Task: estimate the r2SCAN on r2SCAN+rVV10 geometries result for an F atom (bonded to Ti of the surface; F-surface Ti 1.81 Å) of reacted NF3 (split into NO (with O from the slab, with no bond to the surface) and 3 × F (on Ti)) on bare anatase TiO2(101) (coverage 0.86 per nm²) (remark: other products may be lower).
Answer: Bader charge of F (ground state) -0.66 e, Bader charge of F (with the core hole, counting its charge) 0.03 e and adsorbate's gain of Bader electrons with the core hole (which overstates the charge transfer) 0.30

Q: What does HISS give for a nitrogen dangling bond with two Ga neighbours and one Al neighbour plus an added H atom, near the interface of Si3N4 grown on the polar faces of Al0.25Ga0.75N (1.1 Å into the Al0.25Ga0.75N from interface 2, the N face, (000-1), of Al0.25Ga0.75N against Si3N4) (remark: one site in one model; shallow levels aren't counted; a lower structure may be missing)?
A: The stable charge across the gap of Al0.25Ga0.75N is 0.00 e.

Q: What does DFT-PBEsol give for Pca2₁ HfO2 with 6.25% Y on cation sites, compensated by vacancies on 1.56% of O sites ((111) film at -1% biaxial strain, one quasi-random Hf30Y2O63 cell, uniform polarization reversal with oxygen crossing the cation planes, through Pbcm) (remark: the same calculation in r2SCAN+rVV10 missed its lab check; real films switch at far lower fields)?
A: The intrinsic coercive field from the path's steepest slope (forward) is 18.7 MV/cm and the intrinsic coercive field from the path's steepest slope (backward) is 18.0 MV/cm.

Task: estimate the DFT-r2SCAN result for H on P's site in zinc-blende BP (F-43m) (charge -1, 1 unpaired electron, H relaxed off the site).
Answer: distance from H to B (the 4th nearest B among the neighbors of H and of its starting site) 2.57 Å, stretching force constant between H and B (the 4th nearest B among the neighbors of H and of its starting site) 0.4 eV/Å², distance from H to P (the 2nd to 3rd nearest P among the neighbors of H and of its starting site) 2.58 Å and stretching force constant between H and P (the 2nd to 3rd nearest P among the neighbors of H and of its starting site) 1.2 eV/Å²

Q: What does r2SCAN-D4/SMD//B3LYP-D4 give for the oxidative attack of aqueous H2O2, together with HF, on the Ge–Si bond of the SiGe model cluster GeH(SiH3)(OH)-SiH3 (3 further explicit waters, etchant at 1 mol/L, its parts already together, multistep oxidation) (remark: this method missed its lab check)?
A: The Gibbs energy of the reactant complex relative to the separated reactants (25 °C) is 15.0 kJ/mol, the Gibbs energy of the first transition state relative to the separated reactants (Si-F forms and 2 H transfers, 25 °C) is 60.2 kJ/mol, the Gibbs energy of the intermediate relative to the separated reactants (with the bond whole, 25 °C) is 28.2 kJ/mol, the Gibbs energy of the second transition state relative to the separated reactants (Ge-O forms, Si-O forms, Ge-Si breaks, O-O breaks and 2 H transfers, 25 °C) is 46.5 kJ/mol and the Gibbs energy of the product complex relative to the separated reactants (25 °C) is -432.6 kJ/mol.

Task: estimate the LAK on r2SCAN geometries result for an O atom (bonded to 2 In and 2 Zn; 3.15 Å from the defect) at an O vacancy (charge 0; the missing O was bonded to 1 In and 2 Ga; nearest metals Ga at 1.1 Å, Ga at 1.7 Å, In at 2.6 Å, In at 3.0 Å and Zn at 3.3 Å) in non-crystalline In–Ga–Zn oxide with [In]:[Ga]:[Zn] = 2:1:1 (remark: such values missed their lab check; a learned potential made the glass).
Answer: quadrupole coupling C_Q of ¹⁷O 3.56 MHz

Q: What does DFT-PBEsol give for Cl randomly substituted for Rh in cubic Rh (Fm-3m) (2.9 per 100 lattice sites)?
A: The density of states at the Fermi level is 1.2 states/(eV atom).

Task: estimate the r2SCAN ΔSCF on r2SCAN+rVV10 geometries result for a C atom (in C4H8O; bonded to 2 H and 2 C; one of 2 alike) of reacted butanal (turned into C4H10NO (with NH2 from the slab, on Si)) on β-Si3N4(0001) surface with 6.0 NH2 and 6.0 NH groups per nm² (coverage 0.67 per nm²) (remark: not checked against measurements; other products may be lower).
Answer: core-level C 1s binding-energy shift (relative to C bonded to 2 H and 2 C in gaseous butanal, a mean over 2 such atoms) -1.71 eV, initial-state part of the C 1s shift (relative to C bonded to 2 H and 2 C in gaseous butanal, a mean over 2 such atoms) -0.63 eV and final-state (screening) part of the C 1s shift (relative to C bonded to 2 H and 2 C in gaseous butanal, a mean over 2 such atoms) -1.08 eV

Task: estimate the DFT-r2SCAN result for the substitutional-interstitial Al-O pair (Al on the W site) in cubic W (Im-3m) (108-site supercell, 4.78 Å apart, sharing 1 host neighbour, O beside 4 W).
Answer: change in the relaxation volume on pairing -0.6 Å³, largest displacement of a host atom 0.34 Å, Bader charge of Al 1.70 e, shortest Al-W distance 2.75 Å, displacement of Al off the lattice site 0.05 Å and Bader charge of O -1.29 e

Q: What does DD-PBE0 on HSE06 geometries give for the hafnium-beryllium pair (Hf_Al–Be_Al) in wurtzite AlN (charge -1, spin 1/2, about C1 symmetry, nucleus: Al with 4 N at 1.87 to 1.92 Å, 2.97 Å from the atom with the most spin)?
A: The quadrupole coupling eQVzz/h of ²⁷Al is 2.78 MHz and the net spin on the atom (in its Voronoi cell) is 0.095 electrons.

Q: What does r2SCAN with half a core hole give for an O atom (neighbours Zn at 1.98 Å (which has 4 O), Zn at 2.00 Å (5 O), In at 2.21 Å (6 O), In at 2.36 Å (6 O)) in amorphous In-Zn oxide (In:Zn = 1:2) (defect-free, quenched sample 7, 1 eV broadening, energy scale calibrated to ZnO's measured peak) (remark: such values missed their lab check; a learned potential made the glass)?
A: The onset of the O K-edge absorption (where the cross-section reaches 0.25 Mb) is 531.28 eV, the centroid of the O K-edge absorption (over 528 to 548 eV) is 538.34 eV, the peak energy of the O K-edge absorption (1st of 3 peaks) is 533.1 eV, the peak energy of the O K-edge absorption (2nd of 3 peaks) is 537.2 eV and the peak energy of the O K-edge absorption (3rd of 3 peaks) is 544.2 eV.

Q: What does r2SCAN-D4//ωB97X-D3(BJ) give for the gas-phase oxidative addition Rh(C2H4)(acac) + CH4 → RhH(C2H4)(acac)(CH3) (acac: acetylacetonate) (remark: the same calculation in ωB97M-V missed its lab check on activation energies; the saddle lies below the product)?
A: The activation enthalpy at 298 K (from separated reactants, singlet path) is -36.1 kJ/mol.

Task: estimate the HSE06 on r2SCAN geometries result for a Ga atom (with a share of the trapped electrons; neighbours O at 1.89, 1.95 and 2.01 Å; nearest metal In at 2.78 Å; 1.53 Å from the defect) at an O vacancy (charge 0; the missing O was bonded to 3 Ga; nearest metals Ga at 1.5 Å, In at 2.2 Å, Ga at 2.8 Å, Ga at 2.9 Å and Ga at 3.4 Å) in amorphous In-Ga oxide (In:Ga = 1:2) (remark: such values missed their lab check; a learned potential made the glass).
Answer: quadrupole coupling C_Q of ⁷¹Ga 24.3 MHz and field-gradient asymmetry η 0.58

Task: estimate the PBEsol (partly with r2SCAN force constants) + T-matrix and Boltzmann transport result for a cobalt substitutional on indium in rhombohedral GaInZnO4 (R3m) (ordered model, neutral, 1e20 defects/cm³, 300 K, relaxation-time approximation) (remark: the same calculation in r2SCAN missed its lab check; the real, disordered material conducts heat much less well).
Answer: phonon mean free path (below which 50% of the heat is carried) 190 nm

Q: What does DFT-r2SCAN give for an O atom (bonded to 3 In and 1 Ga; 3.22 Å from the defect) at interstitial H (charge -1; as a hydroxyl; nearest metals Ga at 2.3 Å, In at 2.4 Å, Ga at 2.6 Å, In at 2.6 Å and In at 3.4 Å) in amorphous In-Ga mixed oxide with a molar In-to-Ga ratio of 3:1 (remark: such values missed their lab check; a learned potential made the glass; it may ionize in a larger cell; metals trap two of the electrons, and in HSE06 such forms are almost never as stable as charge +1; the sign means little, as η is near 1)?
A: The quadrupole coupling C_Q of ¹⁷O is -1.88 MHz and the field-gradient asymmetry η is 0.95.

Q: What does RPBE on r2SCAN geometries give for the recoil ejection of Br from the surface of Br-modified Ge(100) (6.3 Br atoms/nm² added to the clean p(2×2) buckled-dimer surface) (kick along the outward normal to the Br atom, which has 1 Br-Ge bond to the surface and is outermost, 1.28 nm² cell at 0 K) (remark: the same calculation in r2SCAN missed its lab check on differences between elements' cohesive energies)?
A: The frozen-atom removal energy (to take neutral Br far away with every atom frozen) is 2.73 eV.

Task: estimate the rev-vdW-DF2 result for the reaction Mo(PF3)6(g) + O2(g) → Mo(s) + 2 POF3(g) + 4 PF3(g) (remark: this method missed its lab check, putting depositions too far uphill).
Answer: electronic reaction energy -2.48 eV, reaction free energy with each gas at 1 bar (200 °C) -5.91 eV, reaction free energy with each gas at 1 bar (300 °C) -6.56 eV and reaction free energy with each gas at 1 bar (400 °C) -7.19 eV

Task: estimate the rev-vdW-DF2 on r2SCAN+rVV10 geometries result for one Ga atom on free-standing monolayer 1H-MoTe2 with one Mo vacancy (remark: not checked against measurements; the highest hop lies on one face, not in the crossing; assumes that the spin changes freely; leaving the opening costs more).
Answer: barrier to pass through the sheet from its deepest site 1.67 eV

Q: What does HSE06 on r2SCAN+rVV10 geometries give for a parallel bilayer of GaSe-type AlS on PtS2 in AbC AbbA stacking (sites lettered from the bottom, anions in capitals, strained to a common lattice) (remark: not checked against measurements)?
A: The theoretical band gap is 2.29 eV.

Task: estimate the RPBE on rescaled rev-vdW-DF2 geometries result for substitutional Ni at the Ti site 0.8 Å below the Si/Ti-terminated TiSi(210) surface (axes b < c < a) (remark: the same calculation in rev-vdW-DF2 missed its lab check on pure metals).
Answer: substitution energy (Ni taken from ferromagnetic solid Ni, Ti returned to solid Ti) 1.39 eV and segregation energy (from the like site 5.1 Å deep, negative if this site is favored) -0.66 eV

Q: What does HSE06 ΔSCF on r2SCAN geometries give for the germanium-chlorine pair (Ge_Al–Cl_O) in α-Al2O3 (R-3c) (charge -2, atom: Al with 4 O at 1.84 to 2.37 Å, 2.5 Å from the defect) (remark: such values missed their lab check, which had only other elements; less sure, as charge may have moved towards the hole)?
A: The core-level Al 2p binding-energy shift (relative to the perfect crystal) is -1.53 eV.

Q: What does DFT-r2SCAN give for antipolar orthorhombic (Pbca) HfO2 with Nd on 6.25% of the cation sites and compensating vacancies on 1.56% of the O sites (clamped to the polar phase's (001) plane at 0% biaxial strain, in its own lowest orientation, one quasi-random Hf30Nd2O63 cell) (remark: not checked against measurements; 4f levels left out)?
A: The theoretical band gap (counting any defect levels) is 4.65 eV.

Task: estimate the HSE06 on r2SCAN+rVV10 geometries result for 2H-phase MoS2 (P63/mmc) with 6.25% substitution of Se for S (dopant density 2.3×10²¹ cm⁻³) (bulk layered crystal, periodic array of neutral dopants, at the undoped r2SCAN+rVV10 lattice, no spin-orbit coupling) (remark: not checked against measurements).
Answer: band velocity relative to the undoped band's (corrected for the array's band folding, conduction band, at the level that one electron per dopant would reach) 1.05, spectral weight kept by the unfolded band (conduction band, at the level that one electron per dopant would reach) 98 %, share of the band on Se (conduction band, at the level that one electron per dopant would reach) 2.4 % and share of the band on the replaced atom before doping (conduction band, at the level that one electron per dopant would reach) 1.8 %

Q: What does DFT-r2SCAN give for a Ga vacancy near the interface of Al2O3 on As-terminated In0.5Ga0.5As(001) (5.4 Å into the In0.5Ga0.5As from interface 1, the upper As-terminated (001) face of In0.5Ga0.5As against Al2O3, at a site bonded to 4 As, Fermi level at the VBM of In0.5Ga0.5As, against α-Ga) (remark: one site in one model; not converged with the cell's size; not checked against measurements)?
A: The formation energy (charge -1) is 3.21 eV.

Q: What does HSE06 on r2SCAN geometries give for an O atom (neighbours Zn at 1.91 Å (which has 4 O), Zn at 2.00 Å (4 O), Zn at 2.01 Å (4 O), In at 2.13 Å (4 O); 2.89 Å from the defect) at an O vacancy (charge 0; the missing O was bonded to 1 In and 2 Zn; nearest metals Zn at 1.4 Å, Zn at 1.7 Å, In at 1.9 Å, Zn at 3.4 Å and Zn at 3.5 Å) in amorphous In-Zn mixed oxide with a molar In-to-Zn ratio of 1:1 (remark: such values missed their lab check; a learned potential made the glass)?
A: The quadrupole coupling C_Q of ¹⁷O is -1.66 MHz and the field-gradient asymmetry η is 0.42.

Q: What does r2SCAN+rVV10 give for one F atom on free-standing graphene with a divacancy whose 4 rim atoms each carry one H (where it lands)?
A: The harmonic wavenumber of the guest with the sheet held still (highest mode) is 572 cm-1, the harmonic wavenumber of the guest with the sheet held still (2nd highest mode) is 251 cm-1 and the harmonic wavenumber of the guest with the sheet held still (3rd highest mode) is 244 cm-1.

Task: estimate the transition-state theory on ωB97M-V//r2SCAN+rVV10 result for the reaction BH2* → BH* + H* (decomposition of an adsorbed fragment; the group's H moves to a surface C atom that is bonded to its site) at the two atoms of one dimer (C-BH2 and bare C) on diamond(001)-2×1, otherwise covered with H (1.01 nm² cell) (remark: r2SCAN+rVV10 missed its lab check on barriers; the surface rearranged as it relaxed).
Answer: log10 of the rate constant of crossing the barrier in s⁻¹ (700 °C) 7.8, log10 of the rate constant of crossing the barrier in s⁻¹ (900 °C) 8.8 and log10 of the rate constant of crossing the barrier in s⁻¹ (1100 °C) 9.4

Q: What does DFT-r2SCAN give for cubic CdTe (F-43m) (in uniaxial strain normal to (110), lateral lattice held)?
A: The distance between the Cd-Te neighbours that the load stretches most (at 0% tensile strain) is 2.838 Å, the distance between the Cd-Te neighbours that the load stretches most (at 1.2% tensile strain) is 2.852 Å, the distance between the Cd-Te neighbours that the load stretches most (at 3% tensile strain) is 2.874 Å, the distance between the Cd-Te neighbours that the load stretches most (at 6% tensile strain) is 2.917 Å, the distance between the Cd-Te neighbours that the load stretches most (at 9% tensile strain) is 2.967 Å and the distance between the Cd-Te neighbours that the load stretches most (at 12% tensile strain) is 3.022 Å.

Q: What does a mean-field microkinetic model on r2SCAN+rVV10//rev-vdW-DF2 (worse than guessing on published processes) give for thermal ALD of MoSi2 on Mo/Si-terminated tetragonal MoSi2(110) from MoF5, then Si3H8 (doses: 10 Pa for 2 s then 100 Pa for 10 s, with 5 s purges) (remark: this model missed its lab check; growth from the precursor alone may be false; some by-products' volatility is assumed; self-limited growth; the amount may depend on the film's assumed reach; the outcome rests on a by-product's vapour pressure, which is very unsure)?
A: The net Mo growth per cycle (300 °C) is 5.0 atoms/nm² and the net Si growth per cycle (300 °C) is 10 atoms/nm².

Task: estimate the optB86b-vdW result for an antiparallel bilayer with MgCl2 over PtS2 in the intermediate stacking half-way from AbC AcB to AbC BaC (sites lettered from the bottom, anions in capitals, strained to a common lattice) (remark: not checked against measurements).
Answer: energy relative to AbC AcB stacking 13.19 meV per unit cell, interlayer spacing between the facing atomic planes 3.180 Å and electrostatic potential step (vacuum above minus below) 163.1 mV

Task: estimate the r2SCAN ΔSCF on r2SCAN+rVV10 geometries result for a surface N atom (bonded to 3 H and Hf; 1.0 Å above the adsorbate-free surface's top heavy atom) beside reacted HF (split into F (on Hf) and H (on N)) on aminated monoclinic HfO2(001) (bridging NH2: 3.8 nm⁻², bridging OH: 3.8 nm⁻²) (coverage 0.95 per nm²) (remark: its lab check passed, but had no case like this; the surface is metastable, as it has a lower form; other products may be lower).
Answer: core-level N 1s binding energy (from the vacuum level of the adsorbate-free surface, calibrated to one measured line) 405.15 eV

Q: What does DFT-r2SCAN give for diffusion of interstitial sulfur in wurtzite ZnO (path: the lowest for long-range travel within one plane, charge +2) (remark: a rival form or path lies close; not checked against measurements)?
A: The migration volume (positive if pressure raises the barrier) is -5.5 Å³, the slope of the migration barrier with tensile biaxial strain in the (001) plane is 75 meV/%, the slope of the migration barrier with tensile strain under uniaxial stress along [100] (minimum over orientations) is -3 meV/% and the slope of the migration barrier with tensile strain under uniaxial stress along [100] (maximum over orientations) is 50 meV/%.